Compound  Space group  Theory  Formation energy [eV/atom]
AuTe2S  P-1  r2SCAN+rVV10  0.0